Computed values

Crystal & Symmetry & Case & Method & Remark & Result \\
\hline
B20 manganese monosilicide(001) surface & P2_13 & d_slab = 6.8 Å & DFT-PBE & - & surface energy σ 2.06 J/m2 \\
α′-Ag3In(111) surface & Pm-3m & d_slab = 9.8 Å & PBE+D3(BJ) & - & vacuum work function 4.31 eV \\
orthorhombic InN3ScY & Imm2 & - & MACE-MPA-0+D3(BJ) (machine-learned potential) & - & bulk modulus K 184 GPa \\
delafossite CoO2Pd(11-20) surface & R-3m & d_slab = 7.0 Å & DFT (LDA) & - & mean nearest-neighbor separation 1.863 Å; height difference between the highest and lowest nuclei in the film 5.520 Å; shortest nearest-neighbor distance 1.808 Å \\
tetragonal LaNiSi & I4_1md & substitutional Co on the Ni site, ε_biaxial = -1.5%, strain plane (001) in the ordered-cell basis, doping level 1/10 & DFT (LDA) & doubtful: it includes the strain energy of another functional's geometry & ΔE_sub 0.43 eV \\
orthorhombic CrSi4W & Cmmm & - & DFT (LDA) & - & formation energy -0.41 eV atom⁻¹ \\
trigonal ordered Ga0.5Al0.5N & P3m1 & - & PBE+D3(BJ) & - & calculated widest gap in the density of states around EF 2.652 eV; calculated E_LUMO − E_HOMO 2.652 eV \\
LiPSe2 & Cc & - & PET-MAD-S 1.6 (machine-learned potential) & - & VRH shear modulus G 15.23 GPa; isotropic Young's modulus in the Voigt–Reuss–Hill (VRH) scheme 36.89 GPa; frequency of the highest optical mode at Γ in the computed cell 399.1 cm⁻¹; polycrystalline Poisson's ratio ν (Hill average) 0.211; aggregate compressional wave velocity VP 3.348 km s⁻¹; S-wave velocity of the polycrystalline material 2.026 km s⁻¹ \\